First-principles data

With rev-vdW-DF2, we obtain for solid Dy(C17H29)2(BH4) (C17H29 has SMILES CC(C)(C)c1cc(C(C)(C)C)[c-](C(C)(C)C)c1) (molecular crystal, space group C2/c, 2 formula units per primitive cell) (remark: this method missed its lab check on differences between like compounds; this functional's sublimation energies depend on the pseudopotentials) a static energy of sublimation ΔE_sub, phonons and molecular vibrations excluded of 166.9 kJ/mol, a sublimation enthalpy at 298 K, estimated as the static lattice energy magnitude minus 2RT of 161.9 kJ/mol, a crystal dissociation energy into unrelaxed monomers of 173.9 kJ/mol and an energy change upon gas-phase geometry optimization of a molecule extracted from the crystal of -7.0 kJ/mol. With r²SCAN+rVV10//rev-vdW-DF2, we obtain for the vaporization of solid ZnBr2 to ZnBr2(g) (framework structure, space group I41/acd, 16 formula units per primitive cell) (remark: the same calculation in rev-vdW-DF2 missed its lab check on differences between like compounds) a static energy of sublimation ΔE_sub, phonons and molecular vibrations excluded of 148.4 kJ/mol and a Δ_subH at 298 K of 144.8 kJ/mol. With r²SCAN-D4//rev-vdW-DF2, we obtain for solid Mg(C6H8B)2 (C6H8B has SMILES CB1C=C[CH-]C=C1) (molecular crystal, space group P21/c, 2 formula units per primitive cell) (remark: the same calculation in rev-vdW-DF2 missed its lab check on differences between like compounds) a static energy of sublimation ΔE_sub, phonons and molecular vibrations excluded of 86.0 kJ/mol, a Δ_subH at 298 K of 80.2 kJ/mol and a D4 dispersion contribution to the static sublimation energy of 52.2 kJ/mol. Calculations on solid Zr(C15H28N3)(NMe2)3 (C15H28N3 has SMILES CN(C)C(=NC1CCCCC1)[N-]C1CCCCC1) (molecular crystal, space group P21/c, 4 formula units per primitive cell, hypothetical packing copied from the Ti analogue) with r²SCAN-D4//rev-vdW-DF2 (remark: the same calculation in rev-vdW-DF2 missed its lab check on differences between like compounds) yield a static energy of sublimation ΔE_sub, phonons and molecular vibrations excluded of 126.5 kJ/mol, a sublimation enthalpy at 298 K, estimated as the static lattice energy magnitude minus 2RT of 121.6 kJ/mol and a D4 dispersion contribution to the static sublimation energy of 90.4 kJ/mol. Calculations on solid Os(C5Me5)(C6H9O) (C6H9O has SMILES C=C(C)C=C(C)[O-]) (molecular crystal, space group P212121, 4 formula units per primitive cell, hypothetical packing copied from the Ru analogue) with r²SCAN+rVV10//rev-vdW-DF2 (remark: the same calculation in rev-vdW-DF2 missed its lab check on differences between like compounds) yield a static energy of sublimation ΔE_sub, phonons and molecular vibrations excluded of 120.9 kJ/mol and a sublimation enthalpy at 298 K, estimated as the static lattice energy magnitude minus 2RT of 115.9 kJ/mol. Calculations on solid Ga(CNtBu)(tBu)3 (molecular crystal, space group P21/c, 8 formula units per primitive cell) with r²SCAN-D4//rev-vdW-DF2 (remark: the same calculation in rev-vdW-DF2 missed its lab check on differences between like compounds) yield a static energy of sublimation ΔE_sub, phonons and molecular vibrations excluded of 103.5 kJ/mol, a sublimation enthalpy at 298 K, estimated as the static lattice energy magnitude minus 2RT of 98.5 kJ/mol and a D4 dispersion contribution to the static sublimation energy of 67.0 kJ/mol. Calculations on the sublimation 1/2 La2(C2H12B2N)6(s) → LaB6C6H36N3(g) (C2H12B2N has SMILES [BH3-][N+]([BH3-])(C)C) (molecular crystal, space group Pna21, 4 formula units per primitive cell, hypothetical packing copied from the Y analogue) with r²SCAN+rVV10//rev-vdW-DF2 (remark: the same calculation in rev-vdW-DF2 missed its lab check on differences between like compounds) yield a static energy of sublimation ΔE_sub, phonons and molecular vibrations excluded of 124.6 kJ/mol and a sublimation enthalpy at 298 K, estimated as the static lattice energy magnitude minus 2RT of 119.6 kJ/mol. Calculations on solid-phase Fe(C6H4NS)(C5H5) (molecular crystal, space group Pnma, 4 formula units per primitive cell) with r²SCAN+rVV10//rev-vdW-DF2 (remark: the same calculation in rev-vdW-DF2 missed its lab check on differences between like compounds) yield a static energy of sublimation ΔE_sub, phonons and molecular vibrations excluded of 112.3 kJ/mol and a Δ_subH at 298 K of 106.8 kJ/mol. With PBE0-D4//rev-vdW-DF2, we obtain for solid Li4Rb4(OtBu)8 (molecular crystal, space group P21, 2 formula units per primitive cell) (remark: the same calculation in rev-vdW-DF2 missed its lab check on differences between like compounds) a static energy of sublimation ΔE_sub, phonons and molecular vibrations excluded of 142.6 kJ/mol, a sublimation enthalpy at 298 K, estimated as the static lattice energy magnitude minus 2RT of 137.6 kJ/mol and a D4 dispersion contribution to the static sublimation energy of 170.1 kJ/mol. Calculations on solid C8H18S2Te (SMILES CC(C)(C)S[Te]SC(C)(C)C) (molecular crystal, space group C2/c, 2 formula units per primitive cell) with rev-vdW-DF2 (remark: this method missed its lab check on differences between like compounds; this functional's sublimation energies depend on the pseudopotentials) yield a static energy of sublimation ΔE_sub, phonons and molecular vibrations excluded of 110.0 kJ/mol, a Δ_subH at 298 K of 105.4 kJ/mol, a crystal dissociation energy into unrelaxed monomers of 117.9 kJ/mol and an energy change upon gas-phase geometry optimization of a molecule extracted from the crystal of -7.9 kJ/mol. With r²SCAN-D4//rev-vdW-DF2, we obtain for solid Er(bipy)(C6H9O2)3 (C6H9O2 has SMILES CCC(=O)C=C(C)[O-]) (molecular crystal, space group P21/c, 4 formula units per primitive cell) (remark: the same calculation in rev-vdW-DF2 missed its lab check on differences between like compounds) a static energy of sublimation ΔE_sub, phonons and molecular vibrations excluded of 198.3 kJ/mol, a sublimation enthalpy at 298 K, estimated as the static lattice energy magnitude minus 2RT of 193.3 kJ/mol and a D4 dispersion contribution to the static sublimation energy of 116.1 kJ/mol. Calculations on solid Mn(C13H9)(CO)3 (C13H9 has SMILES c1ccc2c(c1)cc1cccc[c-]12) (molecular crystal, space group P212121, 8 formula units per primitive cell) with r²SCAN+rVV10//rev-vdW-DF2 (remark: the same calculation in rev-vdW-DF2 missed its lab check on differences between like compounds) yield a static energy of sublimation ΔE_sub, phonons and molecular vibrations excluded of 115.3 kJ/mol and a sublimation enthalpy at 298 K, estimated as the static lattice energy magnitude minus 2RT of 110.4 kJ/mol. Calculations on solid Ga(C8H7F3NO2)3 (C8H7F3NO2 has SMILES Cc1nc(C=C([O-])C(F)(F)F)oc1C) (molecular crystal, space group Pbca, 8 formula units per primitive cell, hypothetical packing copied from the Al analogue) with r²SCAN+rVV10//rev-vdW-DF2 (remark: the same calculation in rev-vdW-DF2 missed its lab check on differences between like compounds) yield a static energy of sublimation ΔE_sub, phonons and molecular vibrations excluded of 177.4 kJ/mol and a sublimation enthalpy at 298 K, estimated as the static lattice energy magnitude minus 2RT of 172.5 kJ/mol. Calculations on the sublimation 1/4 Ag4(C6H14PSSe)4(s) → AgC6H14PSSe(g) (C6H14PSSe has SMILES CC(C)P(=S)([Se-])C(C)C) (molecular crystal, space group P21/c, 4 formula units per primitive cell, an ordered model of a disordered crystal) with r²SCAN+rVV10//rev-vdW-DF2 (remark: the same calculation in rev-vdW-DF2 missed its lab check on differences between like compounds) yield a static energy of sublimation ΔE_sub, phonons and molecular vibrations excluded of 237.9 kJ/mol and a sublimation enthalpy at 298 K, estimated as the static lattice energy magnitude minus 2RT of 233.0 kJ/mol. With PBE0-D4//rev-vdW-DF2, we obtain for the sublimation 1/2 Fe2(C9H20N3)2(hmds)2(s) → FeC15H38N4Si2(g) (C9H20N3 has SMILES CCN(CC)C(=[N-])N(CC)CC) (molecular crystal, space group P-1, 2 formula units per primitive cell) (remark: the same calculation in rev-vdW-DF2 missed its lab check on differences between like compounds; the crystal's bond lengths may be wrong, to judge by measurements) a static energy of sublimation ΔE_sub, phonons and molecular vibrations excluded of 216.8 kJ/mol and a sublimation enthalpy at 298 K, estimated as the static lattice energy magnitude minus 2RT of 211.8 kJ/mol. With r²SCAN+rVV10//rev-vdW-DF2, we obtain for solid Nb(C9H18N)4 (C9H18N has SMILES CC(C)(C)C(=[N-])C(C)(C)C) (molecular crystal, space group Pnna, 4 formula units per primitive cell) (remark: the same calculation in rev-vdW-DF2 missed its lab check on differences between like compounds) a static energy of sublimation ΔE_sub, phonons and molecular vibrations excluded of 179.1 kJ/mol and a sublimation enthalpy at 298 K, estimated as the static lattice energy magnitude minus 2RT of 174.2 kJ/mol. With r²SCAN+rVV10//rev-vdW-DF2, we obtain for solid Sc(C12H19N2)3 (C12H19N2 has SMILES CC(C)N=C(C#CC1CC1)[N-]C(C)C) (molecular crystal, space group P-1, 2 formula units per primitive cell, hypothetical packing copied from the Ho analogue, an ordered model of a disordered crystal) (remark: the same calculation in rev-vdW-DF2 missed its lab check on differences between like compounds) a static energy of sublimation ΔE_sub, phonons and molecular vibrations excluded of 203.4 kJ/mol and a sublimation enthalpy at 298 K, estimated as the static lattice energy magnitude minus 2RT of 198.4 kJ/mol. Calculations on the sublimation Ga2(CH2SiMe3)4(OiPr)2(s) → Ga2(CH2SiMe3)4(OiPr)2(g) (CH2SiMe3 has SMILES C[Si](C)(C)[CH2-]) (molecular crystal, space group P-1, 2 formula units per primitive cell, hypothetical packing copied from the In analogue) with r²SCAN-D4//rev-vdW-DF2 (remark: the same calculation in rev-vdW-DF2 missed its lab check on differences between like compounds) yield a static energy of sublimation ΔE_sub, phonons and molecular vibrations excluded of 141.6 kJ/mol, a sublimation enthalpy at 298 K, estimated as the static lattice energy magnitude minus 2RT of 136.6 kJ/mol and a D4 dispersion contribution to the static sublimation energy of 106.3 kJ/mol. Calculations on the sublimation 1/2 Fe2(ptac)4(OEt)2(s) → FeC18F6H25O5(g) (molecular crystal, space group P-1, 1 formula unit per primitive cell) with r²SCAN+rVV10//rev-vdW-DF2 (remark: the same calculation in rev-vdW-DF2 missed its lab check on differences between like compounds) yield a static energy of sublimation ΔE_sub, phonons and molecular vibrations excluded of 184.7 kJ/mol and a sublimation enthalpy at 298 K, estimated as the static lattice energy magnitude minus 2RT of 179.7 kJ/mol. Calculations on solid Gd(bipy)(S2CNEt2)3 (molecular crystal, space group P21/c, 4 formula units per primitive cell) with r²SCAN+rVV10//rev-vdW-DF2 (remark: the same calculation in rev-vdW-DF2 missed its lab check on differences between like compounds) yield a static energy of sublimation ΔE_sub, phonons and molecular vibrations excluded of 274.9 kJ/mol and a sublimation enthalpy at 298 K, estimated as the static lattice energy magnitude minus 2RT of 270.0 kJ/mol. Calculations on solid In(C8H13O3)3 (C8H13O3 has SMILES CC([O-])=CC(=O)OC(C)(C)C) (molecular crystal, space group P21/c, 4 formula units per primitive cell, hypothetical packing copied from the Fe analogue) with PBE0-D4//rev-vdW-DF2 (remark: the same calculation in rev-vdW-DF2 missed its lab check on differences between like compounds) yield a static energy of sublimation ΔE_sub, phonons and molecular vibrations excluded of 138.5 kJ/mol, a sublimation enthalpy at 298 K, estimated as the static lattice energy magnitude minus 2RT of 133.6 kJ/mol and a D4 dispersion contribution to the static sublimation energy of 166.6 kJ/mol. Calculations on solid BiNi(thd)2(hfac)3 (molecular crystal, space group P-1, 2 formula units per primitive cell, an ordered model of a disordered crystal) with PBE0-D4//rev-vdW-DF2 (remark: the same calculation in rev-vdW-DF2 missed its lab check on differences between like compounds) yield a static energy of sublimation ΔE_sub, phonons and molecular vibrations excluded of 157.5 kJ/mol, a sublimation enthalpy at 298 K, estimated as the static lattice energy magnitude minus 2RT of 152.5 kJ/mol and a D4 dispersion contribution to the static sublimation energy of 184.6 kJ/mol. With rev-vdW-DF2, we obtain for the sublimation Li2(C11H25N2Si)2(s) → Li2(C11H25N2Si)2(g) (C11H25N2Si has SMILES CC(C)[N-][Si](C)(C)CN1CCCCC1) (molecular crystal, space group C2/c, 2 formula units per primitive cell) (remark: this method missed its lab check on differences between like compounds; this functional's sublimation energies depend on the pseudopotentials) a static energy of sublimation ΔE_sub, phonons and molecular vibrations excluded of 155.9 kJ/mol, a sublimation enthalpy at 298 K, estimated as the static lattice energy magnitude minus 2RT of 150.9 kJ/mol, a crystal dissociation energy into unrelaxed monomers of 160.5 kJ/mol and an energy change upon gas-phase geometry optimization of a molecule extracted from the crystal of -4.6 kJ/mol. With PBE0-D4//rev-vdW-DF2, we obtain for solid Re(C5HMe4)O3 (C5HMe4 has SMILES Cc1c(C)c(C)[cH-]c1C) (molecular crystal, space group P21/c) (remark: the same calculation in rev-vdW-DF2 missed its lab check on differences between like compounds) a static energy of sublimation ΔE_sub, phonons and molecular vibrations excluded of 119.0 kJ/mol, a Δ_subH at 298 K of 113.3 kJ/mol and a D4 dispersion contribution to the static sublimation energy of 94.1 kJ/mol. With PBE0-D4//rev-vdW-DF2, we obtain for solid Fe(C11H19Si)2 (C11H19Si has SMILES CC1(C)C=C[C-]([Si](C)(C)C)C=C1) (molecular crystal, space group P21/c, 8 formula units per primitive cell) (remark: the same calculation in rev-vdW-DF2 missed its lab check on differences between like compounds) a static energy of sublimation ΔE_sub, phonons and molecular vibrations excluded of 106.6 kJ/mol, a sublimation enthalpy at 298 K, estimated as the static lattice energy magnitude minus 2RT of 101.6 kJ/mol and a D4 dispersion contribution to the static sublimation energy of 131.8 kJ/mol. Calculations on solid Lu(C15H26NSi)(C4H14NSi2)2 (C15H26NSi has SMILES Cc1c(C)c(C)[c-]([Si](C)(C)N2CCCC2)c1C, C4H14NSi2 has SMILES C[SiH](C)[N-][SiH](C)C) (molecular crystal, space group P21/c, 4 formula units per primitive cell) with r²SCAN-D4//rev-vdW-DF2 (remark: the same calculation in rev-vdW-DF2 missed its lab check on differences between like compounds) yield a static energy of sublimation ΔE_sub, phonons and molecular vibrations excluded of 145.0 kJ/mol, a sublimation enthalpy at 298 K, estimated as the static lattice energy magnitude minus 2RT of 140.1 kJ/mol and a D4 dispersion contribution to the static sublimation energy of 105.9 kJ/mol. Calculations on solid Dy(hfac)3(C4H6N2)2 (C4H6N2 has SMILES Cn1ccnc1) (molecular crystal, space group C2/c, 2 formula units per primitive cell, an ordered model of a disordered crystal) with r²SCAN+rVV10//rev-vdW-DF2 (remark: the same calculation in rev-vdW-DF2 missed its lab check on differences between like compounds; the volume may be wrong, to judge by measurements) yield a static energy of sublimation ΔE_sub, phonons and molecular vibrations excluded of 194.4 kJ/mol and a Δ_subH at 298 K of 187.5 kJ/mol. With PBE0-D4//rev-vdW-DF2, we obtain for solid Cd(tmeda)(C8H4F3O2S)2 (C8H4F3O2S has SMILES O=C(C=C([O-])C(F)(F)F)c1cccs1) (molecular crystal, space group P21/c, 4 formula units per primitive cell) (remark: the same calculation in rev-vdW-DF2 missed its lab check on differences between like compounds) a static energy of sublimation ΔE_sub, phonons and molecular vibrations excluded of 171.1 kJ/mol, a sublimation enthalpy at 298 K, estimated as the static lattice energy magnitude minus 2RT of 166.1 kJ/mol and a D4 dispersion contribution to the static sublimation energy of 177.1 kJ/mol. Calculations on solid-phase Mn(C11H12N)(CO)3 (molecular crystal, space group P-1, 2 formula units per primitive cell) with rev-vdW-DF2 (remark: this method missed its lab check on differences between like compounds; this functional's sublimation energies depend on the pseudopotentials) yield a static energy of sublimation ΔE_sub, phonons and molecular vibrations excluded of 116.7 kJ/mol, a Δ_subH at 298 K of 111.6 kJ/mol, a crystal dissociation energy into unrelaxed monomers of 118.7 kJ/mol and an energy change upon gas-phase geometry optimization of a molecule extracted from the crystal of -2.0 kJ/mol. With r²SCAN-D4//rev-vdW-DF2, we obtain for the sublimation Zn4(C7H14NO2)4(Me)4(s) → Zn4(C7H14NO2)4(Me)4(g) (C7H14NO2 has SMILES CC(C)N(C(=O)[O-])C(C)C) (molecular crystal, space group P41, 4 formula units per primitive cell) (remark: the same calculation in rev-vdW-DF2 missed its lab check on differences between like compounds) a static energy of sublimation ΔE_sub, phonons and molecular vibrations excluded of 154.1 kJ/mol, a sublimation enthalpy at 298 K, estimated as the static lattice energy magnitude minus 2RT of 149.2 kJ/mol and a D4 dispersion contribution to the static sublimation energy of 116.8 kJ/mol. Calculations on the sublimation 1/2 Zn2(C17H32N3)2(Et)2(s) → ZnC19H37N3(g) (C17H32N3 has SMILES CCN(CC)C(=NC1CCCCC1)[N-]C1CCCCC1) (molecular crystal, space group P-1) with PBE0-D4//rev-vdW-DF2 (remark: the same calculation in rev-vdW-DF2 missed its lab check on differences between like compounds) yield a static energy of sublimation ΔE_sub, phonons and molecular vibrations excluded of 145.6 kJ/mol and a Δ_subH at 298 K of 142.3 kJ/mol. With PBE0-D4//rev-vdW-DF2, we obtain for solid C6H18Cl2NSbSi2 (SMILES C[Si](C)(C)[N]([Sb]([Cl])[Cl])[Si](C)(C)C) (molecular crystal, space group P-1, 4 formula units per primitive cell) (remark: the same calculation in rev-vdW-DF2 missed its lab check on differences between like compounds) a static energy of sublimation ΔE_sub, phonons and molecular vibrations excluded of 96.9 kJ/mol, a sublimation enthalpy at 298 K, estimated as the static lattice energy magnitude minus 2RT of 91.9 kJ/mol and a D4 dispersion contribution to the static sublimation energy of 103.4 kJ/mol.